Simulation summary

r²SCAN+rVV10 run on α-PbO2-type TiO2 with 1 Be for Ti and 2 F for O in 16 formula units, lowest arrangement found, stress-free, space group P1 (remark: not checked against measurements; the α-PbO2-type cell is partly reconstructed; the α-PbO2-type cell's phonons weren't tested) finished: average Ti–ligand bond length = 1.936 Å, Ti effective coordination number = 5.5, average Be–ligand bond length = 1.648 Å, Be effective coordination number = 3.8
r²SCAN ΔSCF on r²SCAN+rVV10 geometries run on amorphous SiO2 with 4.1 OH per nm², surface O atom (bonded to Si, and to Hf of the adsorbate; 0.5 Å below the adsorbate-free surface's top heavy atom; one of 3 alike) beside the adsorbed product of the step O-H* + (O)2Hf(C5H5)(NMe2)* → (O)3Hf(C5H5)* + HNMe2 (earlier: HfCp(NMe2)3 binds at O-H and loses NMe2 as HNMe2, then the grafted group loses NMe2 as HNMe2 to another O-H), coverage 0.69 per nm² (remark: its lab check passed, but had no case like this; one small patch, and a learned potential made the glass; the surface is metastable, as it has a lower form; the product may have lower forms) finished: O 1s BE (vs. E_vac of the adsorbate-free surface, one-point calibration to experiment) = 537.08 eV, O 1s binding energy shift relative to the substrate peak = -1.13 eV, initial-state O 1s chemical shift referenced to the substrate signal = -0.57 eV, final-state contribution to the O 1s core-level shift relative to the substrate peak = -0.56 eV
RPBE ΔSCF on r²SCAN+rVV10 geometries run on TiSi₂(001) (Strukturbericht C54, clean surface), surface Ti atom (bonded to 9 Si, and to N of the adsorbate; 2.1 Å below the adsorbate-free surface's top heavy atom) beside reacted NF3 (split into N (on Si and Ti), F (on Si) and 2 × F (on Ti)), coverage 0.64 per nm² (remark: its lab check passed, but had no case like this; the thin slab distorts; the surface is metastable, as it has a lower form; other products may be lower) finished: Ti 2p3/2 binding energy shift relative to the substrate peak = 0.29 eV
binary-encounter-Bethe (BEB) theory on Hartree-Fock orbitals with an ωB97M-V threshold run on gaseous FeF2(CO)3, name: tricarbonyldifluoroiron (remark: not checked against measurements; Hartree-Fock's electronic state may differ from DFT's) finished: total electron impact ionisation cross-section at 10 eV = 0.0197 Å², total electron impact ionisation cross-section at 12 eV = 0.0684 Å², total electron impact ionisation cross-section at 15 eV = 0.210 Å², total electron impact ionisation cross-section at 20 eV = 1.52 Å², total electron impact ionisation cross-section at 30 eV = 5.26 Å², total electron impact ionisation cross-section at 50 eV = 9.41 Å²
transition-state theory on HSE06-D3(BJ)//r²SCAN+rVV10 run on a-HfO₂ with an OH site density of 6.7 sites/nm², tetrakis(dimethylamido)hafnium adsorbed on a full inhibitor layer of trimethoxy(propyl)silane (bound by Si(nPr)(OMe)3 + H* → SiC5H13O2* + CH4O; 2.5 per nm²), less one molecule per cell,, 1.19 nm² cell, gas at 10 Pa (remark: not checked against measurements; one patch of a glass that a learned potential made; with estimated vibrations) finished: base-10 logarithm of the equilibrium fractional coverage of the intact adsorbate at 250 °C, without reactions = -6.3
DD-RSH-CAM run on cristobalite-like GeSe2 [I-42d], Sb on Ge's site (remark: a charge may not be stable; this method missed its lab check) finished: donor level (+/0) above Ev = 1.43 eV, donor level (+/0) below Ec = 1.44 eV, acceptor level (0/-) above Ev = 1.45 eV, acceptor level (0/-) below Ec = 1.42 eV
RPBE//r²SCAN+rVV10 run on 4H-polytype SiC(112̄0) otherwise covered by H, reaction PH3(g) → PH2* + H* (dissociative adsorption; PH2 goes to the Si atom and H to the C atom) at two bonded surface atoms (bare Si and bare C), 1.07 nm² cell (remark: not checked against measurements) finished: energy of adsorption before reaction, with negative values for bound states = -0.23 eV, reaction energy relative to the separated reactants = -2.26 eV
rev-vdW-DF2 run on Mo(321) with adsorbed Al(CH₃)₃I (remark: this method missed its lab check; some starts fell apart, so it may be short-lived) finished: energy of formation from Al(s), CH₄(g), HI(g) and H₂(g) = -1.62 eV
r2SCAN run on glassy Ga₂O₃, O atom (neighbours Ga at 1.89 Å (which has 5 O), Ga at 1.90 Å (4 O), Ga at 1.93 Å (4 O); 3.84 Å from the defect) at an O vacancy (charge +2; the missing O was bonded to 3 Ga; nearest metals Ga at 1.7 Å, Ga at 2.0 Å, Ga at 2.0 Å, Ga at 3.0 Å and Ga at 3.5 Å) (remark: such values missed their lab check; a learned potential made the glass; includes a lasting rearrangement of the glass) finished: ¹⁷O NMR quadrupolar coupling parameter C_Q = 6.89 MHz, η (EFG) = 0.25
LAK + Landauer transport run on Σ77 (645)[11-2] symmetric tilt grain boundary in bcc W (remark: the same calculation in r2SCAN missed its lab check) finished: ASR (area-specific resistance) = 1.63 fΩ m², electron reflection coefficient R (mean) = 54.4 %, area-normalised Landauer conductance, G/A = 0.3342 ×10¹⁵ S/m²
detailed balance with unit sticking on rev-vdW-DF2 run on adsorbed NH₃ on Co/Si-terminated CoSi(100) (remark: this method missed its lab check on binding energies) finished: log10(k_des/s⁻¹) at 200 °C = 3.8, log10(k_des/s⁻¹) at 300 °C = 5.9, log10(k_des/s⁻¹) at 400 °C = 7.3
r2SCAN run on a-In-Zn-O (cation ratio In:Zn = 1:1), In atom (neighbours O at 2.08, 2.12, 2.19, 2.21, 2.37 and 2.61 Å; nearest metal Zn at 2.96 Å; 5.15 Å from the defect) at an O vacancy (charge +1; the missing O was bonded to 3 In and 1 Zn; nearest metals In at 2.1 Å, In at 2.5 Å, Zn at 2.6 Å, In at 2.9 Å and Zn at 3.4 Å) (remark: not checked against measurements; a learned potential made the glass; it may ionize in a larger cell; this method's Ga and In couplings were 30 to 70% too small in two measured radicals; the isotropic part lacks core polarization; this form is never the stable one in HSE06) finished: isotropic ¹¹⁵In HFCC = 197 MHz, smallest-magnitude principal value of the ¹¹⁵In hyperfine tensor = 192 MHz, intermediate-magnitude principal value of the ¹¹⁵In hyperfine tensor = 192 MHz, strongest principal hyperfine coupling to the indium-115 nucleus = 207 MHz
DLPNO-CCSD(T)/CBS//B3LYP-D4 plus ωB97M-V/SMD solvation with no outer waters run on the aqueous equilibrium [Co(H2O)6]³⁺ + C2H3O2⁻ ⇌ [Co(C2H3O2)(H2O)5]²⁺ + H2O, ligand, in any protonation state: acetate (remark: the same calculation in ωB97M-V/SMD missed its lab check; the method's mean absolute error on like measurements is 9.5 log units) finished: log K for binding at 25 °C = 19.2
rev-vdW-DF2 run on SiO(a) → O(a) + Si(a) dissociation step on the Al/Rh-terminated RhAl(110) facet (remark: this method missed its lab check) finished: Ea from the adsorbed reactant = 0.68 eV, saddle-point energy with respect to the gaseous reactant = -2.10 eV
B2GP-PLYP-D3(BJ)//ωB97X-D3(BJ) run on gaseous RuCl2Br2, name: dibromodichlororuthenium (remark: not checked against measurements; spin-contaminated) finished: vertical electron affinity = 2.71 eV
r2SCAN run on amorphous InGaZnO4 (cooled at 3 K/ps), Ga atom (bonded to 4 O; 3.90 Å from the defect) at interstitial H (charge -1; as a hydroxyl; nearest metals Ga at 2.5 Å, Zn at 2.5 Å, In at 2.6 Å, In at 2.6 Å and Zn at 3.3 Å) (remark: not checked against measurements; a learned potential made the glass; it may ionize in a larger cell; metals trap two of the electrons, and in HSE06 such forms are almost never as stable as charge +1; without the cell's charged background, about 0.2 eV higher per unit of positive charge; with the core hole its sign may differ) finished: Ga 1s BE shift (initial state only) vs. mean Ga BE of the defect-free film = -0.16 eV, initial-state contribution to the Ga 1s binding energy shift, referenced to the same atom with no defect present = -0.01 eV
r2SCAN run on Si₃N₄ [P6₃/m, hexagonal], β-Si3N4-type structure, in uniaxial strain normal to (10-10), lateral lattice held finished: tensile stress (true) at 18% extension = 56.9 GPa, tensile stress (true) at 19.5% extension = 57.1 GPa, tensile stress (true) at 20.2% extension = 56.3 GPa, tensile stress (true) at 21% extension = 32.5 GPa, tensile stress (true) at 21.8% extension = 26.2 GPa, tensile stress (true) at 22.5% extension = 21.2 GPa
HSE06 on r²SCAN geometries run on amorphous In-Ga-Zn-O (In:Ga:Zn = 1:3:6), O atom (bonded to 2 In and 1 Ga; to 2 In, 1 Ga and 1 Zn without the defect; 3.76 Å from the defect) at interstitial H (charge -1; as a hydroxyl; nearest metals Ga at 2.4 Å, Zn at 2.6 Å, In at 2.7 Å, In at 2.7 Å and Zn at 3.0 Å) (remark: such values missed their lab check; a learned potential made the glass; metals trap two of the electrons, and in HSE06 such forms are almost never as stable as charge +1) finished: ¹⁷O NMR quadrupolar coupling parameter C_Q = 5.51 MHz
r²SCAN+rVV10 run on Ir(111) (clean surface), surface Ir atom (bonded to 9 Ir, and to O of the adsorbate; 0.1 Å above the adsorbate-free surface's top heavy atom; one of 3 alike) beside intact adsorbed RuO4, coverage 0.98 per nm² (remark: at best metastable, as a reacted form is lower) finished: d_min(Ir–Ir) = 2.71 Å, max. Ir-Ir bond distance = 2.78 Å, Ir–O(ads) bond length = 1.90 Å
transition-state theory on HSE06-D3(BJ)//r²SCAN+rVV10 run on otherwise H-terminated Si(001)-(2×1) with nonrebonded SB steps, reaction Si3H8(g) → Si2H5* + SiH3* (dissociative adsorption) at two neighbouring atoms of a step's edge (bare Si and bare Si), 4.73 nm² cell (remark: r2SCAN+rVV10 missed its lab check on barriers; a spin crossing wasn't calculated) finished: decadic logarithm of the rate per available site in 1/s, from the gas phase over the barrier, at 1 Torr and 400 °C = 0.9, decadic logarithm of the rate per available site in 1/s, from the gas phase over the barrier, at 1 Torr and 600 °C = 0.8, decadic logarithm of the rate per available site in 1/s, from the gas phase over the barrier, at 1 Torr and 800 °C = 0.8, decadic logarithm of the rate per available site in 1/s, from the gas phase over the barrier, at 1 Torr and 1000 °C = 0.9, log10 of the surface reaction rate constant in s⁻¹, starting from the adsorbed state, at 400 °C = 7.3, log10 of the surface reaction rate constant in s⁻¹, starting from the adsorbed state, at 600 °C = 8.4
r2SCAN run on amorphous In-Ga-Zn-O (In:Ga:Zn = 1:1:2), Zn atom (neighbours O at 1.94, 1.97, 1.99 and 2.08 Å; nearest metal Ga at 2.77 Å; 3.69 Å from the defect) at an O vacancy (charge +1; the missing O was bonded to 2 In and 1 Ga; nearest metals Ga at 1.8 Å, In at 2.2 Å, In at 2.2 Å, Ga at 3.3 Å and Ga at 3.5 Å) (remark: a learned potential made the glass; it may ionize in a larger cell; this form is never the stable one in HSE06) finished: s-projected atomic spin population (PAW sphere) = 0.005 electrons, p component of the local spin magnetization in the PAW sphere = 0.001 electrons, l = 2 spin population in the atom's PAW augmentation sphere = 0.001 electrons
PBEsol run on a 4-atom Mo cluster on Ta(110), unreacted with the surface (remark: the same calculation in r2SCAN+rVV10 missed its lab check) finished: energy of the heaped or upright form less the flat-lying form = 2.04 eV
HSE06 run on interstitial O in amorphous In-Ga-Zn-O with an In:Ga:Zn atomic ratio of 2:1:3, at a site where it rests at charge 0 as a peroxide ion, with O bonded to Zn at 1.95 Å, Zn at 2.13 Å, In at 2.24 Å, and O bonded to Zn at 2.02 Å, Ga at 2.16 Å, Zn at 2.47 Å (remark: a learned potential made the glass; not checked against measurements, and a related check on crystals missed; a single hole may be bound too weakly; one site in one model; includes a lasting rearrangement of the glass; a lower form of another sort isn't counted) finished: double acceptor level (-/2-) below Ec = 1.22 eV, double acceptor level (-/2-) above Ev = 1.00 eV
HSE06 run on near-interfacial V_O defect with one Se atom added, a-Al₂O₃ on a-InGaZnO₄, 0.6 Å into the amorphous Al2O3 from interface 1 (remark: one site in one model; a metastable level; the passivant doesn't stay bonded at the defect; includes a wider rearrangement of the stack; its depth differs with its charge; this method missed its lab check) finished: +4/+3 trap level above the valence band edge of amorphous InGaZnO₄ = 2.18 eV